DFT results

At the PET-OMat-S (machine-learned potential) level, Cr₂CuN (chromium copper nitride) (Pmmn, no. 59) shows a cell volume per atom of 10.3 Å^3/atom.